First-principles data

[PBEsol] orthorhombic Li₂CuAgGa₄S₈ in #38: mean distance from Ag to its 4 nearest neighbours = 2.463 Å
[PBEsol] monoclinic Cd₆SeTe₅ in #8: mean distance from Cd to its 4 nearest neighbours = 2.784 Å
[MACE-MPA-0 (machine-learned potential)] anatase-type SnO₂: bulk modulus = 120 GPa [experimental value: SnO2 (rutile, P42/mnm): bulk modulus 211.73 GPa (298 K, isothermal, Hill average from single-crystal constants, ultrasonic pulse)]
[PBEsol+D3(BJ)] CdHgTe2 in R3m, neutral Hg vacancy (site 2 of 2), 32-atom cell: computed gap between filled and empty levels = 0.000 eV
[PBEsol] tetragonal LaCuAl₃ in #107: density of states within about 0.2 eV of the Fermi level = 0.281 states/eV per atom
[PBE] orthorhombic HfMoSi in #62: density of states within about 0.4 eV of the Fermi level = 0.430 states/eV per atom
[PBE] rhombohedral WMoC(112̄0) slab in #160, 7.5-Å-thick slab: work function = 4.13 eV
[PBE] wurtzite AlN in P63mc, (10-10) surface, 13.5 Å film: ionization potential = 5.63 eV [experimental value: AlN (P63mc): ionisation energy 9.5 eV (air-exposed epitaxial film, unchanged after sputter and anneal, synchrotron ARUPS)]
[r2SCAN] trigonal Fe₃Co₁₀Ni in #156 (remark: doubtful: it includes the strain energy of another functional's geometry): formation energy = 0.05 eV/atom
[PBE] cubic ReSTe(001) slab in #216, 10.2-Å-thick slab: work function = 4.62 eV
[MACE-MPA-0 (machine-learned potential)] monoclinic CoNi₄Si₁₀ in #12: bulk modulus = 176 GPa
[LDA] orthorhombic CaPtGa(010) slab in #62, 4.4-Å-thick slab (remark: doubtful): density of states within about 0.2 eV of the Fermi level = 0.357 states/eV per atom